Crystal, Theory, r(Mo···O) of the scissile bond in the transition structure [Å], "ν‡ (magnitude of the imaginary frequency, fixed slab) [1/cm]", net Bader charge of the adsorbate at the transition state [e], ZPE(TS) − ZPE(reactant state) [eV]
Mo(CH3C(O)CC(CH3)O)* → Mo* + CH3C(O)CC(CH3)O* on Mo(110), rev-vdW-DF2, 2.61, 85, -1.58, -0.02